Calculated properties

* orthorhombic tridymite (SiO2) in C2221, (110) surface plane, 13.1 Å thick film: HSE06@PBE valence band maximum below the vacuum level 7.89 eV; vs experiment: SiO2 (amorphous): ionisation energy = 9.4 eV
* MgCu2-type SrPt2, neutral V_Sr defect, supercell size: 24 atoms: PBEsol DOS within ~0.4 eV of EF 0.501 states/eV per atom
* Mg3Zn3S5Se in P3m1, neutral V_Se defect, supercell size: 48 atoms: PBEsol average outward displacement of the defect's nearest neighbors -0.248 angstrom, largest host-atom relaxation distance 0.603 angstrom
* IrCuAl2 in Cmme, Fe_Al defect (12-fold site), substituted fraction x = 1/16: PBE lattice parameter a 5.088 angstrom, b lattice parameter 8.187 angstrom, c 5.224 angstrom, doped-site bond distance d_avg, averaged over the 12 nearest neighbours 2.698 angstrom, ΔV_atom/V_atom -0.222 %